Simulation summary

InGa5P2As4 (space group Pmm2), Hg substituting for Ga (site 1 of 5), 1 in 10 / DFT-HSE06 (remark: doubtful: it includes the strain energy of another functional's geometry) / substitution energy 2.07 eV
Bi<sub>2</sub>Li<sub>4</sub>Sr (space group R-3m), (11-20) facet, 11.9 Å thick layer / DFT-r2SCAN / surface energy 0.64 J/m²